Calculated properties

| Compound | System | Functional | Remark | Result |
|---|---|---|---|---|
| gaseous PtCp(OH) | name: (cyclopentadienyl)(hydroxo)platinum | binary-encounter-Bethe (BEB) theory on Hartree-Fock orbitals with an ωB97M-V threshold | not checked against measurements; Hartree-Fock's electronic state may differ from DFT's | Maxwell-averaged electron ionisation rate coefficient ⟨σv⟩ at Te = 2 eV 6.2e-16 m³/s; Maxwell-averaged electron ionisation rate coefficient ⟨σv⟩ at Te = 3 eV 4.2e-15 m³/s; Maxwell-averaged electron ionisation rate coefficient ⟨σv⟩ at Te = 5 eV 2.5e-14 m³/s; Maxwell-averaged electron ionisation rate coefficient ⟨σv⟩ at Te = 10 eV 1.2e-13 m³/s |
| amorphous In-Zn-O with In:Zn = 1:5 | O atom (bonded to 1 In and 3 Zn; 3.64 Å from the defect) at an O vacancy (charge +2; the missing O was bonded to 2 In and 2 Zn; nearest metals In at 1.8 Å, Zn at 2.2 Å, Zn at 2.5 Å, In at 2.9 Å and Zn at 3.2 Å) | r2SCAN meta-GGA | not checked against measurements; a learned potential made the glass; without the cell's charged background, about 0.2 eV higher per unit of positive charge; with the core hole its sign may differ | O 1s binding energy shift in the initial-state approximation, relative to the O mean in the pristine film 0.39 eV; initial-state chemical shift of the O 1s XPS binding energy from the same atom's defect-free value -0.26 eV |
| loss of one Cl atom from adsorbed Al(CH3)3Cl to the surface, forming Al(CH3)3* and Cl*, on Al-terminated Al3Ta(110) | - | optB88-vdW//rev-vdW-DF2 | this method puts whole depositions too far uphill | reaction energy with each species adsorbed separately -0.23 eV |
| CCHCCHCH(C)O(ads) → CCHCCCH(C)O(ads) + H(ads) on the Ru(10-15) surface | - | r²SCAN+rVV10//rev-vdW-DF2 | not checked against measurements | reaction energy with each species adsorbed separately -0.03 eV |
| pristine anatase TiO2(101) | ordered monolayer of the carboxylic acid C9H18O2 (R-COOH → RCOO* + H*, R = octyl, H* on a surface anion), 2.58 molecules per nm², 1 per cell | BEEF-vdW on rev-vdW-DF2 geometries | this kind of calculation missed its lab check; such changes were mostly too negative | ΔΦ (vacuum level shift, no band bending) -1.28 eV |
| an O vacancy near the interface of HfO2 on Si(001) | 0.3 Å into the amorphous HfO2 from interface 1, the upper (001) face of Si against HfO2, at a site bonded to 1 Hf + 2 Si, Fermi level at the VBM of Si, against O2 molecules | r2SCAN meta-GGA | one site in one model; a lower structure may be missing; not checked against measurements | defect formation energy in charge state +2 5.87 eV |
| electron attachment to an isolated Co(CO)2(NO)(NH3) molecule with dissociation into neutral Co(CO)2(NH3) and the NO⁻ anion | - | r²SCAN-D4//ωB97X-D3(BJ) | not checked against measurements | thermochemical threshold at 0 K 2.27 eV |
| O-site F dopant in a-InGaZnO4 (270 K/ps quench) | at an O site originally bonded to Zn at 1.93 Å, In at 2.06 Å, In at 2.13 Å | HSE06 hybrid DFT | a learned potential made the glass; not checked against measurements; one site in one model | transition level ε(1+/1−) measured down from the CBM -1.08 eV |
| beta-Si3N4 | P_Si–P_Si pair, charge -1, spin 1/2, about C1 symmetry, nucleus: Si with 4 N at 1.73 to 1.76 Å, 2.99 Å from the atom with the most spin | r²SCAN on HSE06 geometries | this charge is never the stable one; the isotropic part lacks core polarization | isotropic hyperfine interaction with the ²⁹Si nucleus -35.2 MHz; ²⁹Si dipolar hyperfine coupling T (A∥ = a_iso + 2T) -1.63 MHz |
| HfO2 in the polar orthorhombic Pca2_1 structure with Si replacing 6.25% of the cations, the dopants filling adjacent (001) cation planes of the polar phase in turn | stress-free, Hf30Si2O64 cell, uniform polarization reversal through the tetragonal structure | r²SCAN+rVV10 | the tetragonal structure is distorted | mean displacement of the anion sublattice relative to the cation sublattice 0.484 Å; effective anion charge averaged over the switching path -1.95 e |
| amorphous mixed oxide of indium, gallium and zinc in the atomic proportions 4:2:3 | In atom (neighbours O at 2.08, 2.11, 2.12, 2.19 and 2.19 Å; nearest metal Ga at 2.97 Å; 2.96 Å from the defect) at an O vacancy (charge +1; the missing O was bonded to 1 In and 2 Ga; nearest metals Ga at 1.8 Å, In at 1.9 Å, Ga at 2.9 Å, In at 3.0 Å and Zn at 3.3 Å) | HSE06 on r²SCAN geometries | a learned potential made the glass; this form is never the stable one in HSE06 | local s spin magnetization inside the PAW sphere -0.002 electrons; p-orbital spin population in the atom's PAW sphere -0.002 electrons; local d spin magnetization in the PAW sphere 0.000 electrons |
| otherwise H-passivated Si(001)-2×1 surface | reaction SiH3Cl(g) → SiH2Cl* + H* (dissociative adsorption) at the two atoms of one dimer (bare Si and bare Si), 2.36 nm² cell | transition-state theory on r²SCAN+rVV10 | this method missed its lab check on barriers | decadic logarithm of the rate per available site in 1/s, from the gas phase over the barrier, at 1 Torr and 400 °C 3.9; decadic logarithm of the rate per available site in 1/s, from the gas phase over the barrier, at 1 Torr and 600 °C 3.4; decadic logarithm of the rate per available site in 1/s, from the gas phase over the barrier, at 1 Torr and 800 °C 3.1; decadic logarithm of the rate per available site in 1/s, from the gas phase over the barrier, at 1 Torr and 1000 °C 3.0; log10(k/s⁻¹) from the adsorbed state at 400 °C 11.8; log10(k/s⁻¹) from the adsorbed state at 600 °C 11.9 |
| H2 on Ta-ended bare θ-TaN(0001) | coverage 1.12 per nm², reacted: split into 2 × H (on Ta), 1 H-H bond opened | RPBE | the same calculation in r2SCAN+rVV10 missed its lab check; the surface is metastable, as it has a lower form | reactive chemisorption energy, gas-phase reference (negative = exothermic) -2.36 eV |
| gas-phase reaction Hf(N(CH3)2)3Cp + SiH3OH → Hf(N(CH3)2)3(OSiH3) + CpH | second reactant: a molecular model of a lone silanol, in its smallest model; surface modeled: silica | PBE0-D3(BJ)//ωB97X-D3(BJ) | not checked against measurements | ΔHr(T = 298 K) -14.8 kJ mol⁻¹ |
| aqueous-phase reaction of F⁻ with Si(SiH3)(OH)F-SiH3 (Si cluster model) that breaks the Si-Si bond | 3 further explicit waters, etchant at 1 mol/L, an alternative to the lowest path found, associative path | ωB97M-V/SMD//B3LYP-D4 | this method missed its lab check | activation free energy at 25 °C (largest rise from the reactants or any earlier minimum) 43.3 kJ mol⁻¹ |
| third transition state in the aqueous cleavage of the Si-H bond of SiH(GeH3)F-H (a cluster model of SiGe) by OH⁻ | 3 further explicit waters, etchant at 1 mol/L, associative path; at this point: H transfer | ωB97M-V/SMD//B3LYP-D4 | - | intrinsic atomic orbital partial charge on the central silicon atom 1.31 e; partial charge on the leaving hydrogen from intrinsic atomic orbital analysis -0.39 e |